DFT results

PBE0-D3(BJ)//ωB97X-D3(BJ) run on gaseous SiMe(OMe), name: methoxo(methyl)silicon (remark: not checked against measurements) finished: vertical ionisation energy (VIE) = 8.22 eV, adiabatic ionization potential = 7.77 eV
LAK on r2SCAN geometries run on amorphous indium-gallium oxide (2:1 In:Ga), O atom (neighbours Ga at 1.84 Å (which has 4 O), In at 2.20 Å (5 O), In at 2.54 Å (6 O), In at 2.59 Å (5 O); 2.28 Å from the defect) at an O vacancy (charge +1; the missing O was bonded to 3 In and 1 Ga; nearest metals In at 1.9 Å, In at 2.1 Å, Ga at 2.2 Å, In at 2.7 Å and Ga at 3.3 Å) (remark: not checked against measurements; a learned potential made the glass; this form is never the stable one in HSE06) finished: ¹⁷O isotropic hyperfine coupling constant = -46.7 MHz, principal ¹⁷O HFCC (smallest in magnitude) = -36.6 MHz, ¹⁷O hyperfine coupling Ayy (intermediate-magnitude principal value) = -36.9 MHz, ¹⁷O hyperfine tensor eigenvalue of greatest magnitude = -66.5 MHz
HSE06 on r2SCAN geometries run on amorphous InGaZnO4 of low density (5.24 g/cm³), Zn atom (bonded to 4 O at 1.88 to 2.10 Å), defect-free, quenched sample 8 (remark: such values missed their lab check; a learned potential made the glass) finished: C_Q (e²qQ/h) of ⁶⁷Zn = 27.2 MHz
scalar-relativistic PBE0 run on an isolated pair of neutral Ni and Os atoms, lowest electronic state found, relative to the separate atoms (remark: not checked against measurements) finished: interatomic potential energy U(r) at r = 0.8 Å = 409.9 eV, interatomic potential energy U(r) at r = 0.9 Å = 237.7 eV
DFT-PBEsol run on SiO2(101) (α-cristobalite, 4.9 single silanols/nm²), band of the bend of OH bonded to Si (mixed with the motion of the slab's own bonds; Si-O stretch of OH bonded to Si; 8 modes per cell), supercell cross-section 1.6 nm² (remark: not checked against measurements) finished: IR intensity per cell with the field normal to the surface = 790 km/mol
harmonic transition-state theory on RPBE//rev-vdW-DF2 run on reaction Ru(Me-amd)2(CO)2* + O* → Ru(Me-amd)2(CO)* + CO2* on Ru(10-15), Me-amd: N,N'-dimethylacetamidinate (remark: only an estimate, as no saddle converged) finished: log10(kf/s⁻¹) at 200 °C, per site at unit coverages = -8.6, log10(kf/s⁻¹) at 300 °C, per site at unit coverages = -4.6, log10(kf/s⁻¹) at 400 °C, per site at unit coverages = -1.8, log₁₀(k_−1/s⁻¹), reverse step, per site with θ = 1 for each reacting adsorbate, T = 300 °C = -7.6
transition-state theory on r2SCAN+rVV10 run on OH/NH-covered β-Si3N4(0001), with 6.0 OH nm⁻² and 6.0 NH nm⁻², tricarbonyl(1,3-cyclohexadiene)ruthenium adsorbed, supercell area 1.50 nm², p_gas = 10 Pa (remark: not checked against measurements; the slab has a lower form) finished: log10 of the equilibrium fractional coverage of the molecular (non-dissociated) precursor state at 250 °C, ignoring its reactions = -8.3
r2SCAN molecular dynamics run on Si(100)-(2×1), with one F on each dimer atom, recoil ejection of SiF from the surface, kick 25° from the outward normal at a random open azimuth to the group SiF as a whole, which has 3 Si-Si bonds to the surface and whose Si lies 1.51 Å below the highest atom, 1.18 nm² cell at 0 K, one trajectory after a recoil of 8.762 eV finished: height gain of the SiF after 125.2 fs = 3.52 Å, height gain of the SiF after 159.79 fs = 4.03 Å, height gain of the SiF after 199.02 fs = 4.54 Å
scalar-relativistic ωB97M-V run on isolated neutral Al–Se diatomic system, most stable electronic state found, E = 0 for the dissociated atoms (remark: not checked against measurements) finished: interatomic potential energy U(r) at r = 1.2 Å = 33.49 eV, interatomic potential energy U(r) at r = 1.3 Å = 21.54 eV, interatomic potential energy U(r) at r = 1.4 Å = 13.00 eV, interatomic potential energy U(r) at r = 1.5 Å = 6.966 eV, interatomic potential energy U(r) at r = 1.6 Å = 2.815 eV, interatomic potential energy U(r) at r = 1.8 Å = -1.715 eV
DFT-r2SCAN run on glassy Ga2O3, Ga atom (bonded to 5 O and 1 H; to 5 O without the defect; 2.06 Å from the defect) at interstitial H (charge -1; as H on metal; nearest metals Ga at 1.6 Å, Ga at 2.1 Å, Ga at 2.8 Å, Ga at 2.8 Å and Ga at 3.5 Å) (remark: not checked against measurements; a learned potential made the glass; usually not the lowest form at this charge; without the cell's charged background, about 0.2 eV higher per unit of positive charge; with the core hole its sign may differ) finished: initial-state chemical shift of the Ga 1s binding energy from its mean in the defect-free film = 0.05 eV, initial-state Ga 1s core-level binding energy shift relative to the same atom in the defect-free structure = -0.17 eV
DFT-HSE06 run on monoclinic ZrO2 (space group P21/c, monoclinic), defect pair of a C substitutional on O and a C substitutional on O (C_O–C_O), charge-state-specific ground-state geometry (remark: not checked against measurements) finished: E_f(strained) − E_f(unstrained) for q = +2 at EF = E_VBM, hydrostatic ΔV/V0 = -1.5% = 54 meV, E_f(strained) − E_f(unstrained) for q = +2 at EF = E_VBM, hydrostatic ΔV/V0 = +1.5% = -93 meV, ΔE_form (-2% biaxial strain, (001) plane, q = +2, EF at VBM) = 49 meV, ΔE_form (+2% biaxial strain, (001) plane, q = +2, EF at VBM) = -182 meV, ΔEf (q = +2, EF = E_VBM) at -1% strain under uniaxial stress along [100] = 4 meV, ΔEf (q = +2, EF = E_VBM) at +1% strain under uniaxial stress along [100] = -16 meV
ωB97M-V//r2SCAN+rVV10 run on m-HfO2(-111) chlorinated to 9.2 Cl per nm², reaction Hf(hfac)* + Cl* + Hhfac(g) → Hf(hfac)2* + HCl(g) at a top Hf atom (originally bonded to 4 O and 3 Cl), 1.31 nm^2 surface supercell (remark: not checked against measurements; includes the strain of a crowded layer; may include a rearrangement of the surface) finished: reaction energy of the ligand uptake step = -0.58 eV
CCSD(T)//PBE0-D3(BJ) run on gas-phase reaction GeMe3(OiPr) → GeHMe3 + Me2CO (remark: not checked against measurements) finished: enthalpy of activation, ΔH‡, at T = 298 K for one step = 254.1 kJ mol⁻¹
PBEsol on HSE06 geometries run on Si3N4-on-silicon system with (001) substrate orientation, Si vacancy with added 2 H (charge +1; spin moment 1 μB; 3.8 Å into the Si from the interface; nearest its centre are H at 1.0 Å, H at 1.0 Å and Si at 2.2 Å) in a stack (remark: atoms' shifts narrowly missed their lab check; one small model of the interface) finished: defect-induced initial-state Si 2p core-level shift for one atom 2.2 Å from the defect center = 0.17 eV, defect-induced initial-state Si 2p core-level shift for one atom 2.4 Å from the defect center = -0.13 eV, defect-induced initial-state Si 2p core-level shift for one atom 2.7 Å from the defect center = 0.04 eV, defect-induced initial-state Si 2p core-level shift for one atom 3.4 Å from the defect center = 0.21 eV, defect-induced initial-state Si 2p core-level shift for one atom 3.5 Å from the defect center = 0.90 eV, defect-induced initial-state Si 2p core-level shift for one atom 3.6 Å from the defect center = 0.19 eV
RPBE//rev-vdW-DF2 run on decomposition step of surface-bound cyclic CH2CH2CH2CH2CHCH to cyclic CH2CH2CH2CHCHCH plus adsorbed H on N/Ti-terminated TiN(100) (remark: the reactant is unbound in this method, so this means little) finished: reaction barrier measured from the adsorbed reactant = 1.55 eV
rev-vdW-DF2 run on reaction CH3O(a) → HCHO(a) + H(a) on IrSi(011), Si termination, b < a < c axis convention (remark: this method missed its lab check) finished: reaction barrier measured from the adsorbed reactant = 1.25 eV
DFT-PBEsol run on Si at the Σ19 (116)[1-10] STGB in bcc Mo, one solute per 0.61 nm² of boundary area (remark: only its sign in r2SCAN was checked against measurements) finished: Rice-Wang change in cleavage work per impurity atom (negative when embrittling), impurity at its minimum-energy site on either cleaved surface = -0.04 eV
DFT-r2SCAN run on Sc-doped zinc-blende AlN (27.1% of cations replaced), fully relaxed, single Al35Sc13N48 SQS (remark: not checked against measurements) finished: relative energy with respect to the wurtzite phase = 98.1 meV per formula unit
LDA on PBEsol geometries run on cubic Mo3Si (space group Pm-3n, cubic), Mo randomly substituted for Si, defect-to-lattice-site ratio 6.2:100, corresponding to 25% of the silicon positions finished: density of states at the Fermi level = 0.60 states/(eV atom)
PBEsol on HSE06 geometries run on 4H-SiC (space group P63mc), B on C's site next to O on C's site, 4H polytype, charge 0, spin 1/2, on the hexagonal site of C and the quasi-cubic site of C, about Cs symmetry finished: spin population summed over all B atoms = 0.01 electrons, spin population summed over all C atoms = 0.23 electrons, spin population summed over all O atoms = 0.10 electrons, spin population summed over all Si atoms = 0.67 electrons
r2SCAN+rVV10//rev-vdW-DF2 run on the reaction Ir(EtCp)(cod)* → Ir(cyclo[C(CHCH3)CHCHCHCH])(cod)* + H* on Ir(111) precovered with 0.6 (EtCp) per nm², 1.61 nm² cell, cod: 1,5-cyclooctadiene (remark: the same calculation in rev-vdW-DF2 missed its lab check on clean surfaces' barriers; it binds differently on the clean surface) finished: transition-state destabilisation relative to the clean surface, both energies referenced to the gas (positive = less stable) = 0.34 eV
DFT-r2SCAN run on rock-salt GaN doped with 58.3 at.% Sc (cation basis), fully relaxed, single Sc28Ga20N48 SQS (remark: the same calculation in r2SCAN+rVV10 missed its lab check) finished: relative energy with respect to the wurtzite phase = 83.0 meV per formula unit
rev-vdW-DF2 run on COH(ads) → CO(ads) + H(ads) on the Rh(211) surface finished: length of the breaking O-H bond in the transition state = 1.30 Å, imaginary frequency of the transition state (magnitude, rigid slab) = 1307 cm⁻¹, net Bader charge of the adsorbate at the transition state = -0.23 e, zero-point energy correction to the forward activation energy = -0.17 eV
r2SCAN+rVV10 run on tetragonal ZrO2 (P42/nmc) whose cation sites are 3.12% Y and 3.12% Sc and whose O sites are 1.56% vacant for charge compensation, fully relaxed, single Zr30YScO63 SQS (remark: not checked against measurements) finished: one third of the trace of the optical dielectric tensor = 5.05
PBEsol ΔSCF on r2SCAN geometries run on α-Al2O3 (space group R-3c, rhombohedral), defect pair of a C substitutional on Al and interstitial O (C_Al–O_i), charge -3, atom: C with 2 O at 1.25 to 1.28 Å and 1 Al at 1.86 Å, part of the defect (remark: such values missed their lab check; less sure, as charge may have moved towards the hole) finished: ΔEB(C 1s) relative to C_Al (q = +1) = -5.86 eV